Computed values

At the r²SCAN+U level, Mn2VO5 (C2/c) shows a calculated density of 4.06 g/cc and a formation energy with respect to competing phases of 35 meV per atom.
According to r2SCAN, CrMnSb2 (#164) has a calculated density of 6.71 g/cc, a formation energy with respect to competing phases of 5 meV per atom, a cohesive energy (E_coh) of 3.14 eV atom⁻¹ and a density of states at the Fermi level of 0.36 per eV per atom.
According to r2SCAN, Ag2CuSbO4 (#1) has a calculated band gap of 0.00 eV.
At the r2SCAN level, the (101) face of HoRhO3 perovskite (remark: may be polar) shows a γ_surf of 2.06 J m⁻².
According to r²SCAN+rVV10, the (131) face of LuAlB4 (#65) has a γ_surf of 2.31 J m⁻².
At the r²SCAN+rVV10 level, Sn8Te7Se (#160) shows a shear modulus μ of 25 GPa and a Young's modulus (Y) of 60 GPa.
According to r²SCAN+D4, GeAs4Te7 (#164) has an average volume per atom of 28.0 Å3/atom.
According to r2SCAN, Lu5Si3C (P63/mcm) has a net spin moment of 0.00 μB per atom.
According to r2SCAN, YZr4Ru5 (#166) has a K0 of 173 GPa.
At the r2SCAN level, the (0001) surface of ilmenite NaSbO3 (R-3) (atoms: as cut) shows a semi-local DFT ionization potential (IP) of 4.60 eV and an electron affinity Eea calculated with a semilocal XC functional of 0.92 eV.
At the G₀W₀@r²SCAN level, ErBiO3 (#161) (remark: 4f levels left out) shows a calculated G₀W₀ quasiparticle band gap of 4.58 eV.
According to r2SCAN, LiSc8In23 (#123) has a K0 of 65 GPa.
According to r2SCAN, YCu9Si2 (#141) has a shear modulus μ of 49 GPa and a Young's modulus (Y) of 133 GPa.
According to r2SCAN, MgZnGeS4 (#82) has an average volume per atom of 21.8 Å3/atom.
According to r2SCAN, TaCo2B2 (#139) has an average volume per atom of 9.5 Å3/atom.
According to r2SCAN, SrMg2N2 (P-3m1) has a shear modulus μ of 78 GPa and a Young's modulus (Y) of 186 GPa.